Calculated properties

Ni3Si (Pm-3m), Mo on Si's site / optB86b-vdW on r2SCAN geometries (remark: not checked against measurements) / heat of solution of molybdenum (references: bulk Mo and bulk Si) 1.80 eV
Ta₅N₆ (P6₃/mcm, hexagonal), H bound to the Ta vacancy, lowest-energy Ta site, H coordinated by 1 N, vacancy formation energy included, H referenced to H₂ gas and Ta to the pure element / RPBE on rescaled r2SCAN geometries (remark: not checked against measurements; the real crystal is probably full of vacancies, unlike this ideal one; a site further from the vacancy may bind it more) / solution energy without ZPE correction 0.38 eV / solution energy including r2SCAN zero-point energy 0.54 eV
IrO₂ (iridium oxide) (P4₂/mnm, tetragonal), vanadium incorporated on the iridium sublattice, Δμ_i ≤ 0 and vacancy E_f ≥ 0 as the only bounds on the rich limits, no limits from other compounds / r2SCAN meta-GGA (remark: not checked against measurements) / V impurity formation energy in the Ir-rich limit, referenced to bulk V -5.02 eV / V impurity formation energy in the O-rich limit, referenced to bulk V -7.87 eV
TaC (tantalum carbide) (Fm3̄m, cubic), rhenium interstitial (Reᵢ) / RPBE on r2SCAN geometries (remark: not checked against measurements) / solution energy of Re relative to bulk Re 10.24 eV
Au (gold) (Fm3̄m, cubic), substitutional chromium atom (Cr(Au)) / optB86b-vdW on r2SCAN geometries (remark: not checked against measurements) / solution energy of Cr relative to bulk Cr 0.19 eV
TiSi₂ (titanium disilicide) (Cmcm, orthorhombic), cobalt interstitial (Coᵢ) / RPBE on r2SCAN geometries (remark: not checked against measurements) / solution energy of Co relative to bulk Co -0.35 eV
Ti₂CN (I4₁/amd, tetragonal), Cl bound to the C vacancy, 6 Ti + 5 N + 7 C around Cl, one N displaced from its own site to a site of C, vacancy formation included, Cl reference HCl with H₂ evolved, removed C reference pure C / r2SCAN meta-GGA (remark: not checked against measurements) / solution energy without ZPE correction 2.75 eV / ZPE-corrected solution energy 2.77 eV
Ti₃SiC₂ (P6₃/mmc, No. 194), Mn dopant on a C site / optB86b-vdW on r2SCAN geometries (remark: not checked against measurements) / heat of solution of manganese (references: bulk Mn, diamond-phase carbon) 5.18 eV
RhSi (rhodium silicide) (Pnma, orthorhombic), osmium interstitial (Osᵢ) / optB86b-vdW on r2SCAN geometries (remark: not checked against measurements; it pushes an atom of Rh off its site) / solution energy of Os relative to bulk Os 3.45 eV
NbSi2 (P6222), interstitial Mn / PBEsol on r2SCAN geometries (remark: not checked against measurements) / solution energy of Mn relative to bulk Mn 1.88 eV
Ti₂N (dititanium nitride) (P4₂/mnm, tetragonal), rhenium interstitial (Reᵢ) / RPBE on r2SCAN geometries (remark: not checked against measurements; a lower, disordered structure isn't counted) / solution energy of Re relative to bulk Re 5.87 eV
TiAl₃ (titanium trialuminide) (I4/mmm, tetragonal), Br bound to the Al vacancy, lowest-energy V_Al site, Br coordination: 4 Ti + 8 Al, incl. E_f(V_Al), μ_Br from Br₂(g), μ_Al from pure Al / RPBE on rescaled r2SCAN geometries (remark: not checked against measurements) / solution energy without ZPE correction 2.18 eV / solution energy including r2SCAN zero-point energy 2.20 eV
IrSi (Pnma), Ar trapped at a vacancy of Ir, Ar next to 1 Ir and 5 Si, host Si displaced off the lattice sites, including the vacancy's formation, Ar taken from Ar gas, removed Ir referred to the pure element / r2SCAN+rVV10 on rescaled r2SCAN geometries (remark: not checked against measurements) / solution energy without ZPE correction 7.67 eV / solution energy including r2SCAN zero-point energy 7.72 eV
Au interstitial in a-Al₂O₃, q = +3, midgap Fermi level, mean over the most stable site in each supercell / r2SCAN meta-GGA (remark: not checked against measurements; a learned potential made the glass) / E_sol (ref. bulk Au) 6.73 eV / E_sol (ref. free Au atom) 3.30 eV
BSG oxide with a 4:15 B-to-Si atomic ratio (simulation cell Si₃₀B₈O₇₂), one HF molecule, at the minimum-energy site of one simulation cell, centre 2.59 Å from the closest atom of the guest-free glass, closest contact H···O = 1.69 Å / PBE0-D3(BJ) on r2SCAN+rVV10 geometries (remark: not checked against measurements; the glass is a bond-switching model) / energy of solution from the gas phase (negative if energetically favourable) -0.45 eV
Ni (nickel) (Fm3̄m, cubic), B–vacancy complex, FM, B with 8 Ni nearest neighbours, energy includes the cost of forming the vacancy, reference α-rhombohedral B / r2SCAN on rescaled RPBE geometries (remark: not checked against measurements; this functional tends to overestimate metals' moments) / solution energy without ZPE correction 0.98 eV
W₂C (ditungsten carbide) (P3̄1m, trigonal), oxygen interstitial (Oᵢ), lowest-energy site, O coordinated by 4 W and 3 C, relative to gas-phase O₂ / PBEsol on rescaled r2SCAN geometries (remark: not checked against measurements) / solution energy without ZPE correction -0.31 eV / solution energy including r2SCAN zero-point energy -0.26 eV
Ti (P63/mmc), Ar trapped at a vacancy, Ar next to 12 Ti, including the vacancy's formation, Ar taken from Ar gas / PBEsol on rescaled r2SCAN geometries (remark: not checked against measurements) / solution energy without ZPE correction 5.48 eV / solution energy including r2SCAN zero-point energy 5.50 eV
extra Tl atom in porous organosilicate glass (SiCOH) with two methyl groups to three Si, q = +1, midgap Fermi level, mean over the most stable site in each supercell / r2SCAN+rVV10 on r2SCAN geometries (remark: not checked against measurements; the glass is a bond-switching model) / E_sol (ref. bulk Tl) 0.41 eV / E_sol (ref. free Tl atom) -1.95 eV
extra Co atom in amorphous SiOₓ with x = 1.75, total cell charge 0, mean over cells of the lowest-energy site / r2SCAN meta-GGA (remark: not checked against measurements; the glass is a bond-switching model) / E_sol (ref. bulk Co) 2.97 eV / E_sol (ref. free Co atom) -1.65 eV
Al₃Sc (scandium trialuminide) (Pm3̄m, cubic), beryllium incorporated on the aluminum sublattice (Be(Al)) / PBEsol on r2SCAN geometries (remark: not checked against measurements) / heat of solution of beryllium (references: bulk Be and bulk Al) 0.71 eV
TaN (tantalum nitride) (P6̄2m, hexagonal), rhenium incorporated on the tantalum sublattice (Re(Ta)), lowest-energy inequivalent site, rich limits bounded by the elemental phases or spontaneous vacancy formation, competing compounds not considered / PBEsol on r2SCAN geometries (remark: not checked against measurements; may not be converged with the cell's size) / Re impurity formation energy in the Ta-rich limit, referenced to bulk Re 3.19 eV / Re impurity formation energy in the N-rich limit, referenced to bulk Re 0.50 eV
NbAl3 (I4/mmm), Ru on Al's site, the lowest of the inequivalent sites / r2SCAN meta-GGA (remark: not checked against measurements) / heat of solution of ruthenium (references: bulk Ru and bulk Al) 1.32 eV
Ti5Si3 (P63/mcm), H trapped at a vacancy of Ti, the lowest of the inequivalent Ti sites, H next to 5 Ti, including the vacancy's formation, H taken from H2 gas, removed Ti referred to the pure element / r2SCAN+rVV10 on rescaled r2SCAN geometries (remark: not checked against measurements; a site further from the vacancy may bind it more) / solution energy without ZPE correction 2.76 eV / solution energy including r2SCAN zero-point energy 2.77 eV